Calculated properties

Formula & Symmetry & Theory & Result \\
\hline
rhombohedral SrLa$_2$Ru & R3m, no. 160 & r2SCAN & first-neighbor distance r(La–Ru) 2.83 Å; distance between nearest strontium atoms 4.21 Å \\
Ba2GaGe & Amm2 & r2SCAN & first-neighbor distance r(Ga–Ge) 2.67 Å; first-neighbor distance r(Ba–Ge) 3.46 Å; first-neighbor distance r(Ba–Ga) 3.47 Å \\
trigonal Ba$_2$YS$_3$ & P$\bar{3}$m1, no. 164 & r2SCAN+rVV10 & first-neighbor distance r(Y–S) 2.83 Å; first-neighbor distance r(Ba–S) 3.09 Å \\
tetragonal Ti$_2$Fe$_2$IrPdAl$_2$ & P$\bar{4}$m2, no. 115 & r2SCAN & first-neighbor distance r(Ti–Fe) 2.58 Å; first-neighbor distance r(Ti–Ir) 2.58 Å; first-neighbor distance r(Fe–Al) 2.60 Å; first-neighbor distance r(Pd–Al) 2.60 Å \\